the reaction CH3C(O)CC(CH2)O* + O* → CH3C(O)CC(CH)O* + OH* on Mo(110) by harmonic transition-state theory on optB88-vdW//rev-vdW-DF2 (remark: the same calculation in rev-vdW-DF2 missed its lab check on barriers) → log10 of the forward rate constant in s⁻¹ (200 °C, per site at unit coverages) -4.6, log10 of the forward rate constant in s⁻¹ (300 °C, per site at unit coverages) -1.6, log10 of the forward rate constant in s⁻¹ (400 °C, per site at unit coverages) 0.6, log10 of the backward rate constant in s⁻¹ (300 °C, per site at unit coverages) 7.4